crystal; symmetry; case; theory; remark; substitution energy [eV]
FeCo2 intermetallic; #164; copper dopant on an iron site (Cu(Fe)), 1 in every 12 substituted; DFT-PBEsol; -; 0.45
ordered Mg0.25Zn0.75O; #65; cadmium dopant on a zinc site (Cd(Zn)) (site 2 of 2), 1 in every 12 substituted; DFT (r2SCAN); -; 1.30
titanium carbide Ti2C; #141; tantalum dopant on a titanium site (Ta(Ti)), 1 in every 16 substituted; SevenNet-0 (machine-learned potential); -; 0.05
molybdenum gallium silicide Mo6GaSi; #200; aluminum dopant on a silicon site (Al(Si)), 1 in every 4 substituted; MACE-MPA-0 (machine-learned potential); -; 0.28
ordered Ba0.25Ca0.75Al2; #156; scandium dopant on a calcium site (Sc(Ca)) (next to 12 Al, 3 Ba and 1 Ca), 1 in every 9 substituted; PET-OMat-S (machine-learned potential); -; 0.13
Laves phase RbBi2; -; lead dopant on a bismuth site (Pb(Bi)), 1 in every 16 substituted; DFT (r2SCAN); doubtful: the k-mesh, or the interpolation on it, may be too coarse; 0.37
D019 MoIr3; -; lanthanum dopant on a molybdenum site (La(Mo)), 1 in every 6 substituted; vdW-DF-C09; doubtful: it includes the strain energy of another functional's geometry; 1.80
wurtz-stannite Ag2CdSiS4; -; oxygen dopant on a sulfur site (O(S)) (site 1 of 3), 1 in every 16 substituted; r2SCAN+D3(BJ); -; -1.53
La2AgAl7; P-4m2; Sn substituting for Al (site 2 of 5), 1 in 28; vdW-DF-cx; doubtful: it includes the strain energy of another functional's geometry; 0.45
ordered PtS1.6Se0.4; #164; antimony dopant on a selenium site (Sb(Se)), 1 in every 6 substituted; PET-OMat-S+D3(BJ) (machine-learned potential); -; 0.46
CsHS; I4/m; Sb substituting for S, 1 in 8; DFT-PBEsol; -; 2.99
Ruddlesden-Popper Ba2SnO4; -; germanium dopant on an oxygen site (Ge(O)) (next to 1 Sn), 1 in every 20 substituted; r2SCAN+rVV10; doubtful: it includes the strain energy of another functional's geometry; 7.82
beta-YbBO3; -; aluminum dopant on a boron site (Al(B)), 1 in every 8 substituted; DFT-PBEsol; -; 0.08
cesium potassium zinc antimonide Cs2K2ZnSb2; #166; germanium dopant on an antimony site (Ge(Sb)), 1 in every 8 substituted; r2SCAN+rVV10; -; 2.03
ordered Hf2In0.5Ga0.5N; #187; carbon dopant on a nitrogen site (C(N)), 1 in every 8 substituted; hybrid DFT (HSE06); -; 0.87
Sc4IrZn3 intermetallic; #123; tungsten dopant on a scandium site (W(Sc)), 1 in every 16 substituted; hybrid DFT (HSE06); doubtful: it includes the strain energy of another functional's geometry; 2.48